Simulation summary

Within DFT (r2SCAN), orthorhombic BaLaBiO4 in Imma is found to have a hole mass (along c) of 1.0 m_e, a hole mass (along a) of 1.4 m_e and a hole mass (along b) of 1.6 m_e.
Within r²SCAN+rVV10, Tl3UGe2Te6 in C2/m is found to have a volume of 32.4 Å³ per atom.
tetragonal MnPd4In3 in P4/mmm was studied in DFT (r2SCAN), where its interband ε2 (0.5 eV) equals 32, its interband ε2 (0.75 eV) equals 9.7, its interband ε2 (1 eV) equals 5.2, its interband ε2 (1.25 eV) equals 4.0, its interband ε2 (1.5 eV) equals 4.9 and its interband ε2 (2 eV) equals 6.8.
Within r²SCAN+rVV10, hexagonal Ca3N in P63/mcm is found to have an electrons per atom (filled shells, N 2p) of 4.9 and a band centre from the Fermi level (filled shells, N 2p) of -2.58 eV.
orthorhombic Rb2Co2O3 in Pnma was studied in r²SCAN+U, where its effective density of valence states at 300 K equals 3.2e+20 per cm³, its distance to the next valence band of its spin equals 0.00 eV and its distance to the valence top of the other spin equals 0.05 eV.
Within DFT (r2SCAN), orthorhombic Gd(TeO3)Br in Pnma is found to have a hole mass (along a) of 5.6 m_e, a hole mass (along c) of 6.0 m_e and a hole mass (along b) of 9.3 m_e.
Within r²SCAN+rVV10, orthorhombic Cs3AuS in Pnma is found to have a field gradient Vzz (S) of 0.89 ×10²¹ V/m², a field gradient's asymmetry (S) of 0.27, a quadrupole coupling size (S) of 1.50 MHz and a highest NQR line (S) of 0.758 MHz.
monoclinic Li5NpSe5 in C2/m was studied in DFT (r2SCAN), where its mean electron effective mass equals 1.80 electron masses.